We ran SevenNet-0 (machine-learned potential) on FeCo2Ga3 [P4/mmm, No. 123] (+2% biaxial strain in the (001) plane) and found that its strain energy per atom is 4.696 meV/atom and its mean in-plane stress σ_∥ (positive = tensile) is 3.126 GPa. We ran r2SCAN+SOC on Ni2GeS4 [Fd-3m] (+3% biaxial strain in the (001) plane) (remark: doubtful) and found that its strain energy per atom is 5.745 meV/atom. We ran MACE-MPA-0 (machine-learned potential) on BaPb2Te3 [P-3m1, No. 164] (+1% biaxial strain in the (0001) plane, other dimensions held) and found that its strain energy per atom is 1.816 meV/atom and its mean in-plane stress σ_∥ (positive = tensile) is 0.744 GPa. When NbCoCu4 [F-43m, No. 216] (+3% biaxial strain in the (001) plane) is calculated with r2SCAN+rVV10, the strain energy per atom is 21.48 meV/atom and the mean in-plane stress σ_∥ (positive = tensile) is 8.969 GPa. When CaN6 [Fddd, No. 70] (-3.6% biaxial strain in the (100) plane, other dimensions held) is calculated with DFT (PBEsol), the strain energy per atom is 13.80 meV/atom and the mean in-plane stress σ_∥ (positive = tensile) is -4.854 GPa. When CoIr3 [Pm-3m, No. 221] (+2.4% biaxial strain in the (001) plane, other dimensions held) is calculated with PET-OMAD-S (machine-learned potential), the strain energy per atom is 34.61 meV/atom and the mean in-plane stress σ_∥ (positive = tensile) is 16.80 GPa. We ran MACE-MPA-0 (machine-learned potential) on Li7NbO6 [R3, No. 146] (+1% biaxial strain in the (11-20) plane) and found that its strain energy per atom is 1.055 meV/atom and its mean in-plane stress σ_∥ (positive = tensile) is 1.747 GPa. We ran MACE-MPA-0 (machine-learned potential) on Cs2NaMnH6 [P-3m1] (-3% biaxial strain in the (0001) plane) and found that its strain energy per atom is 5.435 meV/atom and its mean in-plane stress σ_∥ (positive = tensile) is -1.481 GPa. We ran PET-OMat-S+D3(BJ) (machine-learned potential) on Sn6Ge5Si5 [P3m1, No. 156] (-1% biaxial strain in the (0001) plane) and found that its strain energy per atom is 1.840 meV/atom and its mean in-plane stress σ_∥ (positive = tensile) is -1.147 GPa. When LaAg3Sb2 [P-3m1] (+3.38% shear strain between [1-100] and [11-20]) is calculated with DFT (r2SCAN), the strain energy per atom is 3.494 meV/atom and the stress in shear is 1.384 GPa. We ran DFT (PBEsol) on HfFe5 [F-43m, No. 216] (+1% biaxial strain in the (001) plane) and found that its strain energy per atom is 1.986 meV/atom and its mean in-plane stress σ_∥ (positive = tensile) is 2.733 GPa. When Si3As4 [P-43m, No. 215] (-1.5% uniaxial strain along [111]) is calculated with DFT (PBEsol), the strain energy per atom is 1.892 meV/atom and the uniaxial tensile stress (negative in compression) is -1.884 GPa. We ran PET-OMat-S (machine-learned potential) on CsMnC3N3 [Fm-3m] (-0.75% uniaxial strain along [111]) and found that its strain energy per atom is 0.073 meV/atom and its uniaxial tensile stress (negative in compression) is -0.188 GPa. We ran DFT (PBEsol) on half-Heusler YNiSb (+0.8% biaxial strain in the (001) plane) and found that its strain energy per atom is 1.558 meV/atom. We ran MACE-MPA-0 (machine-learned potential) on monoclinic NbTe2 [C2/m] (+1.5% biaxial strain in the (010) plane) and found that its strain energy per atom is 2.781 meV/atom and its mean in-plane stress σ_∥ (positive = tensile) is 1.020 GPa. We ran PET-MAD-S 1.6+D3(BJ) (machine-learned potential) on HfTe5 (hafnium pentatelluride) [Cmcm, No. 63] (-4.5% uniaxial strain along [100], other dimensions held) and found that its strain energy per atom is 15.42 meV/atom and its uniaxial tensile stress (negative in compression) is -3.487 GPa. When NbSn [I4/mmm, No. 139] (-0.8% uniaxial strain along [001]) is calculated with SevenNet-0 (machine-learned potential), the strain energy per atom is 0.516 meV/atom and the uniaxial tensile stress (negative in compression) is -0.887 GPa. We ran SevenNet-l3i5 (machine-learned potential) on BaNiPdP4 [I-4m2, No. 119] (-1% uniaxial strain along [100]) and found that its strain energy per atom is 0.559 meV/atom and its uniaxial tensile stress (negative in compression) is -0.940 GPa. When Cd3Zn5Se4Te4 [R3m, No. 160] (-0.75% uniaxial strain along [0001]) is calculated with DFT (r2SCAN), the strain energy per atom is 0.431 meV/atom and the uniaxial tensile stress (negative in compression) is -0.589 GPa. When Ga2ScAl3N4P2 [Cm, No. 8] (+2% biaxial strain in the (001) plane, other dimensions held) is calculated with DFT (r2SCAN), the strain energy per atom is 9.680 meV/atom and the mean in-plane stress σ_∥ (positive = tensile) is 5.305 GPa. We ran N12 on BaCF [C2/m, No. 12] (+1.5% shear strain between [100] and [010]) and found that its strain energy per atom is 0.301 meV/atom and its stress in shear is 0.326 GPa. We ran MACE-MPA-0 (machine-learned potential) on β-trilithium tantalate (-3% uniaxial strain along [100], other dimensions held) and found that its strain energy per atom is 4.274 meV/atom and its uniaxial tensile stress (negative in compression) is -4.977 GPa. We ran DFT (LDA) on GeBi2Te4 [R-3m] (-3.6% uniaxial strain along [11-20]) and found that its strain energy per atom is 8.461 meV/atom and its uniaxial tensile stress (negative in compression) is -2.447 GPa. We ran PET-OMat-S+D3(BJ) (machine-learned potential) on MgZn6S6Se [R3m, No. 160] (+2% biaxial strain in the (0001) plane) and found that its strain energy per atom is 7.089 meV/atom and its mean in-plane stress σ_∥ (positive = tensile) is 2.703 GPa. We ran PET-MAD-S 1.6 (machine-learned potential) on Hf4ZrN4 [I4/m, No. 87] (-0.5% biaxial strain in the (001) plane) and found that its strain energy per atom is 1.050 meV/atom and its mean in-plane stress σ_∥ (positive = tensile) is -2.588 GPa. We ran MACE-MPA-0+D3(BJ) (machine-learned potential) on Sc2BiSbSe6 [Cm] (+1.5% shear strain between [001] and [010]) and found that its strain energy per atom is 0.469 meV/atom and its stress in shear is 0.400 GPa. When In5Ga2AlN8 [P3m1] (+3.38% shear strain between [1-100] and [11-20]) is calculated with DFT (PBEsol), the strain energy per atom is 3.246 meV/atom and the stress in shear is 2.234 GPa. When Fe4STe3 [P4mm, No. 99] (+1.5% biaxial strain in the (001) plane) is calculated with rev-vdW-DF2, the strain energy per atom is 3.940 meV/atom and the mean in-plane stress σ_∥ (positive = tensile) is 2.011 GPa. We ran PET-OMat-S (machine-learned potential) on TiTa4Fe5 [P4/mmm, No. 123] (+2.4% biaxial strain in the (001) plane) and found that its strain energy per atom is 12.99 meV/atom and its mean in-plane stress σ_∥ (positive = tensile) is 6.191 GPa. We ran PET-OMat-S (machine-learned potential) on Ca2LaInS4 [P2/m, No. 10] (+1.2% biaxial strain in the (001) plane) and found that its strain energy per atom is 1.739 meV/atom and its mean in-plane stress σ_∥ (positive = tensile) is 0.892 GPa. When MgGa2O4 (magnesium gallium oxide) [Pnma, No. 62] (+1.12% shear strain between [100] and [010]) is calculated with DFT (r2SCAN), the strain energy per atom is 0.217 meV/atom and the stress in shear is 0.637 GPa. We ran DFT (PBEsol) on CsPbBr3 (caesium lead bromide) [Cmcm, No. 63] (-1% uniaxial strain along [100]) and found that its strain energy per atom is 0.247 meV/atom and its uniaxial tensile stress (negative in compression) is -0.207 GPa.